formula; case; functional; remark; a_iso(⁹¹Zr) [MHz]
monoclinic zirconium dioxide; Cd atom occupying a Zr lattice site (Cd_Zr), charge -1, spin 1/2, about C1 symmetry, nucleus: Zr with 7 O at 2.10 to 2.17 Å, 2.1 Å from the atom with the most spin; r2SCAN on HSE06 geometries; "this charge is never the stable one; the isotropic part is numerically unsure by about 3 MHz; the isotropic part lacks core polarization; in a test radical the isotropic part was over 25% off the all-electron value"; 12.0